{"compound": "aqueous cleavage of the Ge-Si bond of GeH2-Si on an edge of a ten-atom cage cut from silicon and capped with H, as on a (100) face, with Si elsewhere (a cluster model of SiGe) by HF2⁻", "system": "direct reaction in 1 M etchant without forming an adduct, 3 extra explicit solvent waters", "method": "ωB97M-V/SMD//B3LYP-D4", "remark": "this method missed its lab check; ωB97M-V's barriers for Ge and SiGe are far above those from measured etch rates", "gas-phase electronic term ΔE‡_gas of the Gibbs energy of activation at 25 °C [kJ mol⁻¹]": 44.5, "continuum solvation term of the activation Gibbs energy ΔG‡ at 25 °C [kJ mol⁻¹]": 71.5, "zero-point energy contribution to the Gibbs free energy of activation at 25 °C [kJ mol⁻¹]": -9.0, "ΔH_therm contribution to ΔG‡(25 °C) [kJ mol⁻¹]": 5.6, "activation entropy term −TΔS‡ at 25 °C [kJ mol⁻¹]": 42.8}
{"compound": "Cu diffusion along the Rh(111)/Ti-terminated TiN(111) coincidence interface", "system": "16:13 heterointerface supercell, azimuthal angle 13.9°, misfit strain of -0.4% and -0.4% accommodated in TiN", "method": "r2SCAN", "remark": "this method missed its lab check; an idealized interface", "substitutional Cu energy relative to the most stable Cu site there [eV]": 0.00}
{"compound": "the gas-phase abstraction W((CH3)3CN)2(N(CH3)2)2 + CH3 → W(CH3C(CH2)(CH3)N)((CH3)3CN)(N(CH3)2)2 + CH4", "method": "transition-state theory with Eckart tunneling on PW6B95-D3(BJ)//ωB97X-D3(BJ)", "remark": "not checked against measurements", "log₁₀[k_∞(100 °C)/(cm³ molec⁻¹ s⁻¹)]": -18.1, "log₁₀[k_∞(200 °C)/(cm³ molec⁻¹ s⁻¹)]": -17.3, "log₁₀[k_∞(300 °C)/(cm³ molec⁻¹ s⁻¹)]": -16.7, "log₁₀[k_∞(400 °C)/(cm³ molec⁻¹ s⁻¹)]": -16.1}
{"compound": "amorphous Si2N2O with NH2, OH and NH surface densities of 1.7, 3.4 and 3.4 nm⁻², respectively", "system": "etch step (*N)(*O)2Si(NH2) + HF(g) + HF(g) → (*O)2SiF(NH2) + *NH + HF(g) (HF breaking the Si-N back bond, with a second HF as the proton's relay), Si site, starting coordination 2 O (1.63, 1.64 Å) + 2 N (1.71, 1.72 Å), rupture of the 1.72 Å bond, lateral cell area 1.18 nm²", "method": "HSE06-D3(BJ)//r2SCAN+rVV10", "remark": "one patch of a glass that a learned potential made; one site of one small amorphous model; the surface is metastable, as it has a lower form", "calculated thin-slab bandgap (before the etch step, surface states included) [eV]": 5.19, "position of the slab's highest filled level prior to reaction, with the vacuum level set to zero [eV]": -6.25, "lowest unoccupied orbital energy of the initial slab on the absolute vacuum scale [eV]": -1.06}
{"compound": "hexagonal La2O3", "system": "complex formed by Sr substituting for La and a H interstitial (Sr_La–H_i), charge -1, spin 1/2, about Cs symmetry, nucleus: La with 7 O at 2.32 to 2.77 Å, 4.78 Å from the atom with the most spin, mean of 2 alike", "method": "PBEsol on HSE06 geometries", "remark": "this charge is never the stable one; the isotropic part lacks core polarization", "isotropic HFCC for lanthanum-139 [MHz]": 29.6, "lanthanum-139 axial hyperfine parameter b (with A∥ = a + 2b) [MHz]": 5.24}
{"compound": "α-cristobalite SiO2(101) with a single-silanol surface concentration of 4.9 × 10¹⁴ cm⁻²", "system": "reaction Ta-O-H* + GaMe3 → Ta-O-GaMe2* + CH4 (next cycle's ligand exchange; following O-H* + TaCl5 → O-TaCl4* + HCl and then O-TaCl4* + H2O → O-TaCl3(OH)* + HCl and then O-TaCl3(OH)* + H2O → O-TaCl2(OH)2* + HCl and then O-TaCl2(OH)2* + H2O → O-TaCl(OH)3* + HCl and then O-TaCl(OH)3* + H2O → O-Ta(OH)4* + HCl; the grafted Ta is bonded to one O and one OH of the surface), 1.63 nm² surface cell", "method": "transition-state theory on rev-vdW-DF2//r2SCAN+rVV10", "remark": "r2SCAN+rVV10 missed its lab check on barriers; other bonds change too", "decadic logarithm of the unimolecular rate constant (s⁻¹) for reaction of the adsorbed complex at 300 °C": 7.1, "decadic logarithm of the unimolecular rate constant (s⁻¹) for reaction of the adsorbed complex at 400 °C": 7.8}
{"compound": "bare GaAs(110)", "system": "gain peak (mostly the rock of CH3 bonded to N; the lower in wavenumber of 2 such) in the infrared difference spectrum (after less before, reacting groups only, field normal to the surface, 20 cm-1 line width) of the step SiMe3(NMe2) → SiMe3* + NMe2*, 1.4 nm² cell", "method": "r2SCAN+rVV10", "remark": "not checked against measurements; the product may have lower forms", "height-matched single-line IR intensity gained per simulation cell [km/mol]": 1.5}
{"compound": "4H-SiC", "system": "complex formed by Al substituting for Si and Mg substituting for Si (Al_Si–Mg_Si), global-minimum configuration found for each charge state", "method": "DD-r2SCAN", "remark": "the pair may not be bound; not checked against measurements", "lowest principal value of the defect elastic dipole, q = -2, Fermi energy at the valence-band maximum (expansion positive) [eV]": 12.6, "elastic dipole P_mid (intermediate eigenvalue, positive for outward expansion of the crystal), charge -2, E_F = VBM [eV]": 17.2, "largest principal elastic dipole component, q = -2, Fermi level referenced to and set at the VBM (positive sign for lattice dilation) [eV]": 21.3}